Simulation summary

Formula, Space group, Case, Theory, Remark, Result
L12 Al3Sc(111)/L12 Al3Sc(111) interface with 8.1 × 10¹⁴ Cl atoms/cm², -, "bottom to top, close-packed rows parallel, leads twinned", LAK + Landauer transport, the same calculation in r2SCAN missed its lab check on sharp joins of pure metals; an idealized interface; a lower structure may exist, "area-normalized resistance 20.8 fΩ m²; mean electron reflectivity 91.8 %; area-normalised Landauer conductance, G/A 0.04415 ×10¹⁵ S/m²"
"otherwise H-terminated Si0.75Ge0.25(001)-(2×1), coherently strained to Si (−1.0% strain)", -, "reaction SiH2Cl2(g) → SiH2Cl* + Cl* (dissociative adsorption) at the two atoms of one dimer (bare Si and bare Si), A = 2.36 nm² per surface cell", HSE06-D3(BJ)//r2SCAN+rVV10, not checked against measurements; one random arrangement of the alloy, reactant adsorption energy (negative if bound) -0.52 eV; E_rxn (product vs. separated reactants) -2.56 eV
amorphous InGaZnO4 of low density (5.24 g/cm³), -, "H atom (neighbours Zn at 1.67 Å (which has 3 O), In at 1.89 Å (2 O); nearest O at 2.85 and 2.98 Å) at an O vacancy holding one H (charge -1; as H on metal; the missing O was bonded to 2 In and 2 Zn; nearest metals In at 1.5 Å, In at 2.1 Å, Zn at 2.5 Å, Zn at 2.6 Å and Ga at 3.9 Å)", r2SCAN, "such values missed their lab check, which had only other elements; a learned potential made the glass; metals trap two of the electrons, and in HSE06 such forms are almost never as stable as charge +1", C_Q(²H) 0.076 MHz; quadrupolar asymmetry 0.11
bare W(110), -, "trichloro(cyclopentadienyl)hafnium adsorbed on a full inhibitor layer of butanethiol (bound by BuSH → C4H9* + S* + ½ H2; 2.7 per nm²), less one molecule per cell,, 1.48 nm² cell", r2SCAN+rVV10, not checked against measurements, molecular ΔE_ads (negative for binding) -1.85 eV
a-Al2O3 with an OH site density of 7.2 sites/nm², -, "reaction CHO2* + H2 → HCOOH + H* at a full inhibitor layer of HCOOH (bound by HCOOH + OH* → CHO2* + H2O; 4.5 per nm²), A = 1.11 nm² per cell", optB88-vdW//r2SCAN+rVV10, r2SCAN+rVV10 missed its lab check on layers' densities and losses; one patch of a glass that a learned potential made; the slab has a lower form, ΔE‡ (from the adsorbed state) 1.54 eV; TS energy relative to separated reactants 1.43 eV; E(adsorbed products) − E(separated reactants) 1.21 eV; energy of the separated products relative to the separated reactants 2.25 eV; gaseous product desorption energy 1.05 eV
Σ5 (210)[001] symmetric tilt grain boundary in fluorite NiSi2, -, -, r2SCAN, a lower structure may exist, shortest Ni–Ni interatomic distance 2.43 Å; nearest-neighbor Ni-Si distance (shortest) 2.23 Å; shortest Si–Si interatomic distance 2.35 Å
hydrogen-covered 2×1 silicon (001) surface, -, "band of the Si-H stretch of SiH bonded to three Si (one mode per cell) at the reacting site before the step BH3(g) + H* → BH2* + H2(g) (at a surface Ge atom next to Si), in-plane cell area of 2.4 nm²", r2SCAN+rVV10, -, harmonic vibrational wavenumber ν̃ 2157 cm⁻¹; anharmonic vibrational frequency in the Morse approximation 2076 cm⁻¹; harmonic band position after H → D exchange 1552 cm⁻¹
amorphous Ga-Zn oxide (Ga:Zn = 1:5), -, "Zn atom (neighbours O at 1.89, 1.91, 1.99 and 2.05 Å; nearest metal Zn at 2.85 Å; 6.27 Å from the defect) at an O vacancy holding one H (charge 0; as H on metal; the missing O was bonded to 1 Ga and 3 Zn; nearest metals Ga at 1.7 Å, Zn at 2.2 Å, Zn at 2.3 Å, Zn at 2.7 Å and Zn at 3.3 Å)", HSE06 on r2SCAN geometries, not checked against measurements; a learned potential made the glass; it may ionize in a larger cell; the isotropic part lacks core polarization; this form is never the stable one in HSE06, isotropic ⁶⁷Zn hyperfine coupling constant 12.7 MHz; smallest-magnitude principal value of the ⁶⁷Zn hyperfine tensor 11.8 MHz; intermediate-magnitude ⁶⁷Zn A-tensor principal component 12.1 MHz; zinc-67 principal hyperfine parameter A of largest magnitude 14.1 MHz
gaseous B(O)Me, -, name: methyloxoboron, CCSD(T)//ωB97X-D3(BJ), not checked against measurements, first vertical ionization energy 12.73 eV; AIE 12.21 eV
conversion of PF* to F* + P* on a δ-Ni2Si(100) slab terminated by its Ni layer (bulk axes b < a < c), -, -, r2SCAN+rVV10//rev-vdW-DF2, not checked against measurements; the surface itself rearranges, "surface reaction energy ΔE, each adsorbate in its own cell -0.53 eV"
beta-silicon nitride, P63/m, "substitutional silver impurity at the silicon site, net spin moment: 1 μB for charge -2, 0 μB for charge -3", HISS, "such barriers missed their lab check, and real ones can be far lower", "classical activation energy for electron capture at charge -2, from the CC diagram 2.21 eV; electron capture barrier from Marcus theory (initial charge state -2) 1.87 eV"
the reaction AlH2(hfac)* → AlH2* + hfac* on Al-terminated θ-CuAl2(001), -, hfac: hexafluoroacetylacetonate, optB88-vdW//rev-vdW-DF2, this method puts whole depositions too far uphill; the surface itself rearranges, "surface reaction energy ΔE, each adsorbate in its own cell -0.13 eV"
"4H-SiC(0001), with one H on each top Si atom, after replacing 12.2 H per nm² by F", -, "reaction H(surface) + 1/2 F2(g) → F(surface) + 1/2 H2(g), surface area of 0.98 nm² per cell", RPBE//r2SCAN+rVV10, "r2SCAN+rVV10 missed its lab check on metals; a rebuilt layer, which a real surface needn't reach; on the hexagonally stacked one of this polytype's two terraces", mean reaction energy between zero coverage and this coverage -3.76 eV
(100)-oriented orthorhombic HfO2 on amorphous Al2O3, -, mean line of the regular Al atoms inside the amorphous Al2O3 in a stack, HSE06 ΔSCF, one small model of the interface, "core-level Al 2p binding energy (from the valence band maximum of orthorhombic HfO2, calibrated to one measured line) 71.51 eV"
"SiCl4 adsorbed on dehydrated a-SiO2 with strained, exposed Si sites and a free OH density of 1.4 nm⁻²", -, "molecular adsorbate, areal density 0.69 nm⁻²", ωB97M-V//r2SCAN+rVV10, "the same calculation in r2SCAN+rVV10 missed its lab check; one small patch, and a learned potential made the glass; the surface is metastable, as it has a lower form; at best metastable, as a reacted form is lower in r2SCAN+rVV10", adsorbate binding energy Eb (more negative = stronger binding) -0.62 eV
orthorhombic Si2N2O (disilicon dinitride oxide), Cmc21, "substitutional fluorine impurity at the oxygen site neighboring antisite nitrogen on the oxygen sublattice, charge 0, atom: Si with 4 N at 1.62 to 1.79 Å, 1.6 Å from the defect", r2SCAN ΔSCF, such values missed their lab check; the frozen core may make Si's shifts 10 to 20% too large, "EB(Si 2p) − EB(Si 2p, perfect crystal) -1.24 eV; initial-state component of the silicon 2p XPS chemical shift, referenced to the defect-free host -1.09 eV; final-state relaxation contribution to the Si 2p BE shift from the perfect-lattice value -0.15 eV"
oxygen-deficient Ga-doped rutile TiO2 (2 Ti-site Ga and 1 O vacancy in 8 f.u.), -, "lowest-energy arrangement considered, +2% biaxial epitaxial strain, (110) film, SG P1", r2SCAN+rVV10, not checked against measurements; for one orientation of the dopants, strain energy E_strain relative to the zero-stress cell 31.0 meV per formula unit; mean in-plane stress (positive for tension) 7.4 GPa
β-zirconium diiodide, -, -, rev-vdW-DF2, not checked against measurements, "Gibbs formation energy at 200 °C under 1 bar I2, from solid Zr, harmonic phonons -0.888 eV atom⁻¹; Gibbs formation energy at 300 °C under 1 bar I2, from solid Zr, harmonic phonons -0.829 eV atom⁻¹; Gibbs formation energy at 400 °C under 1 bar I2, from solid Zr, harmonic phonons -0.772 eV atom⁻¹"
reaction PH3(a) → PH2(a) + H(a) on RhSi(011) in the MnP structure with Si termination (axes b < a < c), -, -, r2SCAN+rVV10//rev-vdW-DF2, "the same calculation in rev-vdW-DF2 missed its lab check; the barrier may be too low, as DFT didn't follow the whole path", "activation energy (Ea) relative to the adsorbed reactant state 0.41 eV; transition-state level on the energy profile, with the gas-phase reactant as zero -0.83 eV"
Be-Si co-doped wurtzite AlN with 12.5% Be and 12.5% Si on the cation sites, -, "unstressed single-domain crystal, disorder represented by a single Al36Be6Si6N48 quasirandom cell", PBEsol, not checked against measurements, "piezoelectric coefficient e33 1.40 C m⁻²; piezoelectric coefficient e31 -0.56 C m⁻²; piezoelectric coefficient e15 -0.30 C m⁻²; clamped-film piezoelectric coefficient e31,f -0.98 C m⁻²"
In2O3 with an amorphous structure, -, "In atom (bonded to 5 O and 1 H; to 6 O without the defect; 1.86 Å from the defect) at interstitial H (charge -1; as H on metal; nearest metals In at 1.8 Å, In at 1.9 Å, In at 3.2 Å, In at 3.3 Å and In at 3.4 Å)", LAK on r2SCAN geometries, "such values missed their lab check, which had only other elements; a learned potential made the glass; usually not the lowest form at this charge; includes a lasting rearrangement of the glass", nuclear quadrupole interaction constant C_Q(¹¹⁵In) 223 MHz
polar Pca2₁ ZrO2 containing Ca on 3.12% of cation sites together with compensating O-site vacancies on 1.56% of O sites, -, "one Zr31CaO63 quasi-random supercell as a single-domain (111) film, equibiaxial strain of 0%, Voigt axes set with 1 on the long axis and 3 on the polarization vector counted from the fluorite structure", r2SCAN+rVV10, not checked against measurements, elastic modulus C11 361 GPa; elastic modulus C22 374 GPa; elastic modulus C33 369 GPa; elastic modulus C23 124 GPa; elastic modulus C13 113 GPa; elastic modulus C12 144 GPa
an O vacancy near the interface of HfO2/SiO2 on Si(001), -, "2.6 Å into the amorphous SiO2 from interface 1, the upper (001) face of Si against SiO2, total charge 0, reaction: among the atoms of Si-Si + HF, a step that breaks F-H and forms Hf-O, O-Hf, Si-H and Si-F", r2SCAN+rVV10, one path at one site in one model; not checked against measurements, "final-state energy, EFS, with the bare neutral site and HF in the gas phase as the energy zero -3.64 eV"
aqueous-phase Si–Br bond breaking induced by the HF2⁻ ion in SiH2(SiH3)–Br (model cluster for halogen-etched silicon), -, "3 additional explicit H₂O, etchant at 1 mol L⁻¹, associative reaction path", ωB97M-V/C-PCM//B3LYP-D4, "this method missed its lab check; rough, as its top isn't a saddle", "maximum Gibbs energy rise from the reactants or any minimum to a later transition state at 25 °C 35.8 kJ mol⁻¹; log₁₀(k_TST/s⁻¹) per bond (25 °C, [etchant] = 1 M) 6.5"
DB_As (back bonds to 2 Ga + 1 Al) near the Al2O3/GaAs interface on the As-terminated (001) face of GaAs, -, "1.0 Å into the GaAs from interface 2, the lower As-terminated (001) face of GaAs against Al2O3, total charge 0, reaction: As• + H2 → As-H + H", r2SCAN, "one path at one site in one model; the released atom ends up bonded, not free; not checked against measurements", barrier for the forward reaction 0.48 eV
SiH4 adsorbed on GaN(0001) with OH on 3/4 of the top Ga atoms and H2O on the remaining 1/4, -, "molecular adsorbate, areal density 0.95 nm⁻²", r2SCAN+rVV10, "the slab has an unscreened polarization field; the surface is metastable, as it has a lower form; at best metastable, as a reacted form is lower in r2SCAN+rVV10", adsorption-induced deformation energy of the surface 0.00 eV; deformation energy of the adsorbate 0.00 eV; interaction energy between the distorted adsorbate and distorted surface -0.21 eV; nonlocal dispersion contribution to the adsorption energy -0.12 eV; ΔZPE_ads 0.04 eV; highest harmonic ν̃ of the adsorbate 2251 cm⁻¹
amorphous-phase SrTiO3, -, "reaction Ti-O + H2O → Ti-OH + H-O of one molecule with one Ti-O bond, at one 1.8 Å bond picked for a low transition state, with the attacked Ti bonded to 5 O, and the leaving O to 1 Ti and 3 Sr at angles of 100°, 100° and 106° to the bond, at the transition state", r2SCAN+rVV10, a learned potential made the glass; other bonds change too; the attacked bond doesn't fully break; a higher saddle may lie on the way, distance between the attacked Ti and the leaving O 2.03 Å; distance of the molecule's oxygen atom from the attacked titanium atom 2.33 Å; internuclear distance r from the transferred H to the O of the attacking molecule 1.81 Å; interatomic distance between the departing O and the migrating H 0.98 Å
monoclinic (P21/c) HfO2 with In on 3.12% of the cation sites and Ta on 3.12% of the cation sites, -, "stress-free, one quasi-random Hf30InTaO64 cell", r2SCAN+rVV10, not checked against measurements, VRH bulk modulus 189 GPa; Hill-averaged shear modulus 103 GPa
bare W(110) versus amorphous Si3N4 with 4.3 NH2 and 4.3 NH per nm², -, "initial uptake of MoCl5 after the inhibitor benzaldehyde (100 Pa; a layer with a one-molecule gap in each cell wherever it stays), at 10 Pa precursor", transition-state theory on r2SCAN+rVV10 (no better than guessing on published processes), "this method missed its lab check on sticking probabilities; first steps on ideal surfaces, not a film's selectivity; one patch of a glass that a learned potential made; the slab has a lower form; this approach missed its lab check on selectivity; uptake on Si3N4 may be too high; uptake on W(110) may be too high", base-10 logarithm of the uptake rate on W(110) relative to Si3N4 at 250 °C 0.0; base-10 logarithm of the uptake rate on W(110) relative to Si3N4 at 400 °C 0.1; base-10 logarithm of the uptake rate on W(110) relative to Si3N4 at 550 °C 0.5
amorphous indium-gallium oxide (3:1 In:Ga), -, "Ga atom (bonded to 4 O; to 5 O without the defect; 2.40 Å from the defect) at an O vacancy (charge 0; the missing O was bonded to 1 In and 2 Ga; nearest metals Ga at 1.5 Å, In at 1.9 Å, Ga at 2.4 Å, Ga at 2.7 Å and Ga at 3.5 Å)", r2SCAN, not checked against measurements; a learned potential made the glass; with the core hole its sign may differ, initial-state Ga 1s binding energy relative to the average for gallium in the defect-free film 0.37 eV; defect-induced initial-state shift in the Ga 1s binding energy of the same atom 0.40 eV
interstitial O in amorphous In-Ga-Zn oxide (In:Ga:Zn = 10:1:1), -, "at a site where it rests at charge 0 as a peroxide ion, with O bonded to Zn at 2.00 Å, In at 2.14 Å, and O bonded to In at 2.17 Å, In at 2.41 Å", HSE06, "a learned potential made the glass; not checked against measurements, and a related check on crystals missed; a single hole may be bound too weakly; one site in one model; a lower form of another sort isn't counted", acceptor level (-/0) below Ec 0.21 eV; double acceptor level (2-/-) below Ec 0.95 eV; acceptor level (-/0) above Ev 1.80 eV; double acceptor level (2-/-) above Ev 1.06 eV
"monoclinic HfO2 of space group P21/c doped with Y (12.5% of cation sites) and Ge (6.25% of cation sites), compensated by vacancies on 3.12% of O sites", -, "stress-free, Hf26Y4Ge2O62 SQS supercell, one configuration", r2SCAN+rVV10, -, average AIM (Bader) charge of Y 2.24 e; average AIM (Bader) charge of Hf 2.71 e; average AIM (Bader) charge of Ge 2.50 e; average AIM (Bader) charge of O -1.36 e